Crystal	Space group	System	observed	Method	Result
Fe3 Mo2 Ta2	P6/mmm	-	-	r²SCAN	net spin moment 0.00 μ_B/atom
C2 Cs1 Fe1 O6	R-3c	-	-	r²SCAN	crystal density 3.65 g cm⁻³; cohesive energy E_c 5.42 eV atom⁻¹
Ge2 I6 Ru1	R-3	-	-	r²SCAN+rVV10	net spin moment 0.00 μ_B/atom
cubic perovskite cesium magnesium fluoride	-	-	-	PBE0	enthalpy of formation -3.30 eV atom⁻¹
half-Heusler LuPtBi	-	-	-	r²SCAN+D4	V/N 24.0 A^3/atom
Li2AlMoO4	P-1	no spin	-	r²SCAN+U	calculated bandgap energy 1.30 eV
Cu(NO3)2	C2/c	-	Cu(NO3)2 (orthorhombic): formation enthalpy = -302.9 kJ/mol, or -0.3488 eV/atom	r²SCAN+rVV10	enthalpy of formation -0.37 eV atom⁻¹
YOsIrSi	F-43m	-	-	HSE	calculated bandgap energy 0.66 eV